compound & space group & case & method & remark & result \\
\hline
clean C54 TiSi2(001) surface & - & surface Ti atom (bonded to 8 Si, and to S of the adsorbate; level with the adsorbate-free surface's top heavy atom) beside reacted SO2 (split into 2 × O (on Si and Ti) and S (on Si and Ti)), adsorbate coverage of 0.64 per nm² & r2SCAN+rVV10 & the thin slab distorts; the surface is metastable, as it has a lower form; other products may be lower & Ti-Si bond length (min) 2.57 Å; maximum bond distance r_max(Ti–Si) 3.11 Å; Ti–S bond length to the adsorbate 2.29 Å \\
adsorbate-free, SrO-terminated (001) slab of tetragonal SrTiO3 & - & etch step CF3I(g) → CF3 (on 1 O and 2 Sr) + I (on 2 Sr), with the surface's Ti-O, Sr-O and Sr-O parted (CF3I breaking its C-I bond), in-plane supercell area: 1.21 nm2 & transition-state theory on r2SCAN+rVV10 & not checked against measurements & log10 r (r in s⁻¹ per free site) from the gas phase at 1 Torr, 250 °C -5.9; log10 r (r in s⁻¹ per free site) from the gas phase at 1 Torr, 600 °C -2.6; log10 of the unimolecular rate constant in s⁻¹ at 25 °C, adsorbed state to transition state -15.5; log10 of the unimolecular rate constant in s⁻¹ at 250 °C, adsorbed state to transition state -3.3; log10 of the unimolecular rate constant in s⁻¹ at 600 °C, adsorbed state to transition state 3.2 \\
amorphous gallium zinc oxide with an atomic Ga:Zn ratio of 5:1 & - & Ga atom (bonded to 4 O; 3.81 Å from the defect) at an O vacancy with two H 2.7 and 4.2 Å away (charge +2; as one H on metal and a hydroxyl; the missing O was bonded to 3 Ga; the metals nearest to the vacant site are Ga at 2.0 Å, Ga at 2.1 Å, Ga at 2.4 Å, Ga at 2.8 Å and Ga at 3.4 Å) & LAK on r2SCAN geometries & such values missed their lab check; a learned potential made the glass & nuclear quadrupole coupling constant C_Q of ⁷¹Ga 6.2 MHz \\
amorphous gallium zinc oxide with an atomic Ga:Zn ratio of 2:1 & - & O atom (bonded to 2 Ga and 1 Zn; 2.85 Å from the defect) at an O vacancy holding one H (charge +1; as H on metal; the missing O was bonded to 3 Ga; nearest metals Ga at 1.7 Å, Ga at 2.1 Å, Ga at 3.0 Å, Ga at 3.0 Å and Zn at 3.1 Å) & DFT-r2SCAN & such values missed their lab check; a learned potential made the glass & oxygen-17 quadrupolar coupling C_Q -4.65 MHz; asymmetry parameter η of the electric field gradient tensor 0.67 \\
amorphous Al2O3 on amorphous InGaZn4O7 & - & added N atom (bonded to 1 Ga at 1.94 Å, 2 Zn at 2.04 to 2.08 Å and 2 In at 2.13 to 2.42 Å; 6.3 Å into the amorphous InGaZn4O7 from the interface) at N on O's site with added H (charge 0; 6.8 Å into the amorphous InGaZn4O7 from the interface) in a stack & DFT-HSE06 & one small model of the interface; includes a wider rearrangement of the stack & net charge on N from ground-state IAO population analysis -1.22 e \\
hexagonal TaN & P-6m2, no. 187 & WC-type crystal, [2-1-13] tensile test, cell otherwise free to relax & DFT-PBEsol & past the first instability in r2SCAN & tensile stress (true) at 15% extension 48.2 GPa; tensile stress (true) at 17.5% extension 48.8 GPa; tensile stress (true) at 20% extension 47.8 GPa \\
bixbyite Y2O3 & - & H–Hf complex (H_i–Hf_Y), charge -1, spin 1/2, on the Y site with 6 O at a mean 2.28 Å, about C1 symmetry, nucleus: Hf with 6 O at 2.06 to 2.14 Å, part of the defect, 3.52 Å from the atom with the most spin & r2SCAN on HSE06 geometries & hardly checked against measurements for such a metal; the isotropic part lacks core polarization & isotropic component of the ¹⁷⁷Hf hyperfine tensor 14.9 MHz; dipolar ¹⁷⁷Hf hyperfine coupling constant T (A∥ = a_iso + 2T) 0.21 MHz \\
first TS in the aqueous-phase, NH3-promoted hydrolysis of the Si-N bond of silicon nitride modeled as the cluster Si(NHSiH3)2(NH2)-NHSiH3 & - & 3 further explicit waters, etchant at 1 mol/L, associative path; at this point: Si-O forms and H transfer & B3LYP-D4/C-PCM & - & Si(central)–N(leaving) bond length 1.754 Å; imaginary frequency magnitude 878 1/cm; silicon–oxygen separation along the forming bond 1.933 Å; ∠(forming bond, bond to LG) 88 degrees \\
vacant O site in amorphous In–Mg oxide (In:Mg = 5:1) & - & sample of 20 electron-trapping sites, Fermi energy at the conduction band edge & DD-PBE0 & a learned potential made the glass; not checked against measurements & fraction of sites with thermodynamically stable charge state +2 70 %; fraction of sites with thermodynamically stable charge state 0 30 % \\
monoclinic HfO2 & P2_1/c, no. 14 & Li–Ti complex (Li_i–Ti_Hf), overall spin moment 1 μB when the defect charge is +2, 0 μB when it is +1 & HISS + one-dimensional multiphonon theory with HSE06 coupling & the same atoms are lower as another defect; the host also self-traps holes; such values missed their lab check badly, and real capture can be far faster & hole capture cross-section σp at 300 K via direct multiphonon emission, defect charge q = +1 before capture 9e-20 cm² \\
low-cristobalite SiO2(101) (single-silanol coverage: 4.9 nm⁻²) & - & band of the Si-O stretch of O bonded to Hf and Si (one mode per cell) at the reacting site before the step O-Hf(C5H5)(OH)2* + H2O → O-Hf(OH)3* + CpH (earlier: HfCp(NMe2)3 binds at O-H and loses NMe2 as HNMe2, then H2O replaces the grafted group's NMe2 with OH, releasing HNMe2 (twice)), slab model with a cell area of 1.6 nm² & rev-vdW-DF2 & - & mean length of the bonds involved in the stretch 1.611 Å \\
bare rutile SnO2(110) & - & ordered monolayer of the sulfonic acid C6H6O3S (R-SO3H → RSO3* + H*, R = phenyl, H* on a surface anion), 3.11 molecules per nm², 2 per cell & optB88-vdW on rev-vdW-DF2 geometries & this kind of calculation missed its lab check; sensitive to the slab's thickness; such changes were mostly too negative & vacuum level shift ΔE_vac on coating, excluding band bending -1.61 eV \\
rutile TiO2 & P42/mnm & Hg on Ti's site, net spin 0 μB at charge 0 and 1 μB at charge -1, in a metastable form at charge 0 & DFT-HSE06 & one charge is never the lowest (negative U); depends on the cell's size & ΔQ in the one-dimensional configuration coordinate diagram (0/-1) 1.75 amu^½ Å; largest atom displacement on changing charge state, 0/-1 0.13 Å \\
2H-MoSe2 & - & Co interstitial defect (Co_i) & r2SCAN+rVV10 & - & nearest-neighbor Co-Se distance (charge state +1) 2.25 Å; nearest-neighbor Co-Se distance (charge state 0) 2.22 Å \\
HCl-modified H:Si0.5Ge0.5(100)-(2×1) (4.9 added HCl/nm², originally one H per dimer atom) & - & recoil ejection of SiHCl2 from the surface, single trajectory, recoil energy 2.918 eV, whole SiHCl2 group kicked along the outward surface normal, 1 Si–Ge bond to the surface, group's Si atom 2.42 Å below the topmost atom, 1.22 nm² cell, 0 K & r2SCAN molecular dynamics & may be off, as the trajectory didn't conserve energy well & maximum magnitude of the restoring force acting on the outgoing SiHCl2 1.67 eV/Å; outward normal displacement Δz of SiHCl2 at the force maximum 0.790 Å; off-normal angle of the SiHCl2 trajectory as it gets clear of the surface 21 degrees; lateral center-of-mass kinetic energy of SiHCl2 upon detachment from the surface 0.00 eV; rotation-vibration kinetic energy of the SiHCl2 fragment as it breaks free of the surface 0.02 eV; lattice kinetic energy as the departing SiHCl2 clears the slab 0.29 eV \\
carbon-bridged OSG (SiCOH) with bridging CH2:O = 1:3 (model Si32C16O48H32) & - & reaction Si-O + H2S → Si-SH + H-O of one molecule with one Si-O bond, product of attack on a representative 1.63 Å Si–O bond, attacked Si initially coordinated by 4 O, leaving O by 2 Si at 144° to that bond & r2SCAN+rVV10 & the glass is a bond-switching model & distance between the attacked Si and the leaving O 2.94 Å; Si–S distance (attacked atom to the molecule's S) 2.17 Å; distance between the S of the molecule and the transferred H 2.39 Å; distance of the transferred hydrogen atom from the leaving oxygen atom 0.96 Å \\
AlH3(N(CH3)3) adsorbed on Rh(111) precovered with 11.9 Al per nm² & - & 1.01 nm² cell & RPBE//rev-vdW-DF2 & the same calculation in rev-vdW-DF2 missed its lab check on clean surfaces; it may split as it lands; the search may have missed a lower arrangement of the layer & adsorption energy relative to that on the clean surface (positive = destabilized) 1.94 eV \\
third transition state in the aqueous cleavage of the Si-Si bond of Si(OSiH3)2(SiH3)-SiH3 (a cluster model of silicon under its native oxide) by F⁻ & - & 3 further explicit waters, etchant at 1 mol/L, associative path; at this point: Si-O forms & B3LYP-D4/C-PCM & - & d(Si–Si) for the bond to the leaving group 4.297 Å; imaginary frequency magnitude 80 1/cm; silicon–oxygen separation along the forming bond 2.256 Å; ∠(forming bond, bond to LG) 52 degrees \\
single Au atom adsorbed on Ag(111) at a biaxial strain of −1.5% & - & - & transition-state theory on RPBE with r2SCAN+rVV10's prefactor & not checked against measurements; only a scale, as the barrier is under 3 kT & adatom hop rate per path along the easy diffusion direction at 25 °C 7.5e+10 s⁻¹; adatom hop rate per path along the easy diffusion direction at 100 °C 1.3e+11 s⁻¹; adatom hop rate per path along the easy diffusion direction at 250 °C 2.4e+11 s⁻¹; adatom hop rate per path along the easy diffusion direction at 400 °C 3.4e+11 s⁻¹ \\
Cl monomer on bare TaC(100) & - & - & transition-state theory on RPBE with r2SCAN+rVV10's prefactor & the same calculation in r2SCAN+rVV10 missed its lab check on barriers & adatom hop rate per path along the easy diffusion direction at 25 °C 3100 s⁻¹; adatom hop rate per path along the easy diffusion direction at 100 °C 190000 s⁻¹; adatom hop rate per path along the easy diffusion direction at 250 °C 2.2e+07 s⁻¹; adatom hop rate per path along the easy diffusion direction at 400 °C 3e+08 s⁻¹ \\
gaseous BS & - & name: boron monosulfide & binary-encounter-Bethe (BEB) theory on G0W0 levels//ωB97X-D3(BJ) & not checked against measurements & total electron ionization cross section at 12 eV 0.180 Å²; total electron ionization cross section at 15 eV 1.13 Å²; total electron ionization cross section at 20 eV 2.63 Å²; total electron ionization cross section at 30 eV 4.43 Å²; total electron ionization cross section at 50 eV 5.58 Å²; total electron ionization cross section at 70 eV 5.63 Å² \\
Ru(10-10) slab, initially bare, with I surface coverage of 6.5 atoms per square nanometre & - & reaction 1/2 I2(g) → I(surface), in-plane supercell area: 0.92 nm2 & rev-vdW-DF2//r2SCAN+rVV10 & r2SCAN+rVV10 missed its lab check; its electronic state is in doubt; r2SCAN+rVV10's magnetism here may be an artefact & cumulative average reaction energy up to this coverage, starting from zero -2.29 eV; mean differential reaction energy over the coverage step from 4.4 per nm² to this coverage -1.94 eV \\
amorphous In-Ga-Zn-O (In:Ga:Zn = 10:1:1) & - & O atom (bonded to 2 In and 1 Ga; to 3 In and 1 Ga without the defect; 3.55 Å from the defect) at interstitial H (charge +1; as a hydroxyl; nearest metals Ga at 2.4 Å, In at 2.6 Å, In at 2.8 Å, In at 2.9 Å and Zn at 3.2 Å) & DFT-r2SCAN & not checked against measurements; a learned potential made the glass; includes a lasting rearrangement of the glass; without the cell's charged background, about 0.2 eV higher per unit of positive charge; with the core hole its sign may differ & initial-state O 1s core-level shift (CLS) from the mean O binding energy in the defect-free film -0.18 eV; initial-state O 1s core-level shift (CLS) from the same atom's binding energy in the pristine structure -0.12 eV \\
aniline adsorbed on chlorinated α-Al2O3(0001), with 5.1 terminal Cl and 5.1 bridging OH per nm² & - & coverage 0.73 per nm², reacted: C6H8N (with H from the surface, unbound) & r2SCAN+rVV10 & not checked against measurements; other products may be lower & reactive adsorption energy from the gas (negative if exothermic) -1.70 eV \\
the gas-phase abstraction Ta(CH3O)5 + NH2 → Ta(CH3O)4(HCHO) + NH3 & - & - & transition-state theory with Eckart tunneling on ωB97M-V//ωB97X-D3(BJ) & not checked against measurements; overstated, as the saddle lies below the reactants & log10 P_rxn (per collision, T = 100 °C, high-pressure limit) -1.8; log10 P_rxn (per collision, T = 200 °C, high-pressure limit) -2.5; log10 P_rxn (per collision, T = 300 °C, high-pressure limit) -2.9; log10 P_rxn (per collision, T = 400 °C, high-pressure limit) -3.1 \\
hexagonal La2O3 & P-3m1 & interstitial Pd, in the lowest form on its migration path & DFT-HSE06 & a rival form or path lies close; not checked against measurements & Ω_rel at q = 0 26.2 Å3 \\
gas-phase reaction Ru(CO)4(thf) → Ru(CO)4 + THF & - & thf: tetrahydrofuran & ωB97M-V//PBE0-D3(BJ) & this method missed its lab check & ΔG (298 K, 1 bar) 12 kJ mol⁻¹ \\
atomic argon (one atom) on freestanding 1L 1H-WSe2 with one vacancy in the top Se sublayer & - & - & HSE06-D3(BJ) on r2SCAN+rVV10 geometries & r2SCAN+rVV10 missed its lab check on the few such cases measured & signed depth of the upper-side physisorption well (negative if bound) -0.128 eV \\
LaCl3(10-10) & - & reaction La(CH3COO)3* → La vacancy + La(CH3COO)3(g) at a top La atom (originally bonded to 8 Cl), 1.96 nm² cell & RPBE//r2SCAN+rVV10 & not checked against measurements & desorption energy (E_des) of the etch product 1.61 eV \\
Au & Fm-3m & free-standing 0.71 nm thick (111) film, 3 atomic layers, with 6.8 H atoms/nm² adsorbed in an ordered layer on the top face, 300 K, current along [10-1] & PBEsol on rescaled r2SCAN geometries & not checked against measurements & Sharvin conductance per unit width 6.57 G₀/nm; ballistic Landauer conductance per cross-sectional area G/A 0.720 ×10¹⁵ S/m²; conductance per unit cross section relative to bulk in the ballistic limit 0.784; bulk-normalized conductivity (CRTA, same τ as bulk) 0.586; G_bal/G_bal,clean along the same crystal direction 0.722 \\
gaseous CoOF2 & - & name: difluorooxocobalt & G0W0@ωB97X-D3(BJ)//ωB97X-D3(BJ) & not checked against measurements & binding energy of the occupied level numbered 1 from the HOMO, degenerate sets counted once 12.7 eV; binding energy of the occupied level numbered 2 from the HOMO, degenerate sets counted once 12.9 eV; binding energy of the occupied level numbered 3 from the HOMO, degenerate sets counted once 13.2 eV; binding energy of the occupied level numbered 4 from the HOMO, degenerate sets counted once 13.5 eV; binding energy of the occupied level numbered 5 from the HOMO, degenerate sets counted once 14.0 eV; binding energy of the occupied level numbered 6 from the HOMO, degenerate sets counted once 14.1 eV \\
amorphous gallium zinc oxide with an atomic Ga:Zn ratio of 1:1 & - & O atom (bonded to 2 Ga and 2 Zn; 3.04 Å from the defect) at interstitial H (charge -1; as H on metal; nearest metals Zn at 1.6 Å, Zn at 1.8 Å, Ga at 3.1 Å, Ga at 3.1 Å and Zn at 3.3 Å) & HSE06 on r2SCAN geometries & such values missed their lab check; a learned potential made the glass; usually not the lowest form at this charge & oxygen-17 quadrupolar coupling C_Q -3.13 MHz \\